DFT results

zirconium disilicide (Cmcm), Ru diffusion by exchange with a vacancy, substitutional on the Zr site, bound to V_Zr, lattice parameters c < a < b by RPBE on r2SCAN geometries (remark: not checked against measurements) -> solute-vacancy binding energy (positive if they attract) 0.17 eV
nickel disilicide (Fm-3m), Mo diffusion by exchange with a vacancy, on the Ni sublattice, in a pair with one Ni vacancy by DFT-r2SCAN (remark: not checked against measurements) -> solute-vacancy binding energy (positive if they attract) 0.18 eV
Ru2Al3 (I4/mmm), Be migration by the vacancy mechanism, on Al's site, paired with a vacancy of Al by RPBE on r2SCAN geometries (remark: not checked against measurements) -> solute-vacancy binding energy (positive if they attract) -0.03 eV
Nb4N3 (I4/mmm), vanadium diffusion by exchange with a vacancy, on the Nb sublattice, in a pair with one Nb vacancy by DFT-r2SCAN (remark: not checked against measurements) -> solute-vacancy binding energy (positive if they attract) 0.05 eV